β-silicon carbide, substitutional P on the Si site paired with a Si vacancy, 3C polytype, charge -1, spin 1, about Cs symmetry, nucleus: Si with 4 C at 1.82 to 1.91 Å, 3.67 Å from the atom with the most spin by PBEsol on HSE06 geometries (remark: the isotropic part lacks core polarization) -> ²⁹Si a_iso 9.72 MHz, anisotropic ²⁹Si hyperfine constant b (A∥ = a + 2b) 0.02 MHz